Simulation summary

Compound  Symmetry  System  Theory  Remark  Result
IrGaO4  I4_1md  -  DFT-LDA  -  N(E) within ~0.4 eV of EF 0.379 states/eV per atom
BaPd4Bi2  P4_2/mnm  cadmium replacing bismuth, 1 out of 8  DFT (r2SCAN)  -  N(E) within ~0.4 eV of EF 0.524 states/eV per atom
HfGaAl2  I4/mmm  Si substituting for Al, 1 in 18  HSE12s  -  N(E) within ~0.4 eV of EF 0.234 states/eV per atom
Ti3IrO  Cmcm  manganese replacing iridium, 1 out of 6  r2SCAN+rVV10  -  N(E) within ~0.4 eV of EF 0.585 states/eV per atom
MgLa2YO  P4/mmm  -  TM  -  N(E) within ~0.4 eV of EF 0.858 states/eV per atom
Ru2NiCu  P2/m  neutral nickel antisite on the copper site, 32-atom host supercell  DFT (PBEsol)  -  N(E) within ~0.4 eV of EF 1.279 states/eV per atom
LaPtAs  P6_3/mmc  neutral lanthanum monovacancy, 24-atom host supercell  DFT (PBEsol)  -  N(E) within ~0.4 eV of EF 0.459 states/eV per atom
zirconium monotelluride (ZrTe)  P-6m2  scandium replacing zirconium, 1 out of 18  rMS-RPBEl  -  N(E) within ~0.4 eV of EF 0.324 states/eV per atom
Sc2Ni6B  Fm-3m  C substituting for B, 1 in 4  hybrid DFT (HSE06)  doubtful: the average over energy may be far from the value at the Fermi level itself, and can even change the other way  N(E) within ~0.4 eV of EF 0.384 states/eV per atom
Zr3Ti3Ta2N2  Fmmm  -  DFT (r2SCAN)  -  N(E) within ~0.4 eV of EF 0.721 states/eV per atom
MgAuIn  F-43m  Ag substituting for In, 1 in 16  DFT (r2SCAN)  -  N(E) within ~0.4 eV of EF 0.405 states/eV per atom
Sr2CuGa  R3m  zirconium replacing strontium (site 1 of 2), 1 out of 14  DFT (PBEsol)  -  N(E) within ~0.4 eV of EF 0.832 states/eV per atom
Zr5CoPb3  P6_3/mcm  -  BEEF-vdW  -  N(E) within ~0.4 eV of EF 0.893 states/eV per atom
MgRh2PtB  P4/mmm  neutral rhodium monovacancy, 30-atom host supercell  r2SCAN+D3(BJ)  -  N(E) within ~0.4 eV of EF 0.571 states/eV per atom
Fe2Al3Si  Fd-3m  Ge substituting for Si, 1 in 4  DFT-LDA  -  N(E) within ~0.4 eV of EF 0.593 states/eV per atom
Ca2Ir4ZnSi3  P-4m2  arsenic replacing silicon (4-fold site), 1 out of 9  DFT-LDA  -  N(E) within ~0.4 eV of EF 0.367 states/eV per atom
W2Rh9Zn  P4/mmm  -  SOGGA  -  N(E) within ~0.4 eV of EF 0.779 states/eV per atom
niobium(II) sulfide (NbS)  P-3m1  hafnium replacing niobium, 1 out of 18  DFT-LDA  -  N(E) within ~0.4 eV of EF 0.611 states/eV per atom
Pt5Pd2Zn  I4/mmm  gold replacing platinum (next to 8 Pt and 4 Zn), 1 out of 25  optPBE-vdW  -  N(E) within ~0.4 eV of EF 1.072 states/eV per atom
SnSTe  I4_1md  -  DFT (r2SCAN)  -  N(E) within ~0.4 eV of EF 0.300 states/eV per atom
ScZrCoZn  F-43m  hafnium replacing scandium, 1 out of 8  DFT (r2SCAN)  -  N(E) within ~0.4 eV of EF 0.565 states/eV per atom; spin polarisation of the electronic states near the Fermi level 23.65 %; net magnetic moment of the simulation cell (spin only) 5.175 μB; maximum site-projected spin moment 1.621 μB
Ag2MnSbSe4  Pmn2_1  neutral antimony monovacancy, 32-atom host supercell  r2SCAN+rVV10  -  N(E) within ~0.4 eV of EF 0.382 states/eV per atom; spin polarisation of the electronic states near the Fermi level 53.00 %; net magnetic moment of the simulation cell (spin only) 15.49 μB; maximum site-projected spin moment 4.197 μB
YRh3B2  P6/mmm  N substituting for B, 1 in 12  r2SCAN-L  -  N(E) within ~0.4 eV of EF 0.383 states/eV per atom
CaIrNi  C2/m  neutral iridium antisite on the nickel site, 36-atom host supercell  optB88-vdW  -  N(E) within ~0.4 eV of EF 0.732 states/eV per atom